We ran r2SCAN on trigonal In₂Au₃PdCa₂ (P3m1, No. 156) (remark: metallic, and in good metals electrons carry most of the heat) and found that its bulk modulus divided by modulus of rigidity is 2.81, its longitudinal wave speed c_L is 3.46 km s⁻¹, its transverse acoustic velocity is 1.70 km s⁻¹, its mean sound speed is 1.91 km s⁻¹, its Θ_D is 203 K and its κ_ph,min is 0.49 W/mK. When triclinic SrCaNiP₂O₈ (P1̄, No. 2) is calculated with r2SCAN+U, the bulk modulus divided by modulus of rigidity is 2.03, the longitudinal wave speed c_L is 6.07 km s⁻¹, the transverse acoustic velocity is 3.31 km s⁻¹, the mean sound speed is 3.69 km s⁻¹, the Θ_D is 474 K and the κ_ph,min is 1.3 W/mK.